Simulation summary

compound	symmetry	case	functional	direction-averaged hole mass m$_{h}$ (harmonic mean) [m_0]
4H-AgI	P63mc	sheet, 1 layer	rVV10	0.555